First-principles data

compound & symmetry & method & magnetization M [Bohr magnetons per atom] \\
\hline
Np3Ni8Zn & R-3m & r²SCAN & 0.00 \\
FeIn3Al8Sb12 & P1 & r2SCAN+rVV10 & 0.00 \\
Mg$_2$GaPN$_4$ & Pmn2$_1$ & r2SCANh & 0.00 \\
Hf$_3$AlO & Cmcm & r²SCAN & 0.00 \\